Simulation summary

r2SCAN+rVV10 predicts that 1T''-Te2V has an intraband plasma frequency of 2.51 eV, a Fermi-surface rms average of v_F of 3.46 ×10⁵ m/s, a resistivity–mean free path product (ρλ) of 33.6 ×10⁻¹⁶ Ω m², a minimum plasma energy ħω_p of 1.97 eV, a largest principal value of ω_p of 3.12 eV and a product of resistivity and electron mean free path along the most favourable axis of 21.9 ×10⁻¹⁶ Ω m². r2SCAN gives hexagonal AgCaTl (P-6m2, hexagonal) an intraband plasma frequency of 5.15 eV, a Fermi-surface rms average of v_F of 7.59 ×10⁵ m/s, a resistivity–mean free path product (ρλ) of 15.3 ×10⁻¹⁶ Ω m², a minimum plasma energy ħω_p of 4.72 eV, a largest principal value of ω_p of 5.91 eV and a product of resistivity and electron mean free path along the most favourable axis of 13.6 ×10⁻¹⁶ Ω m².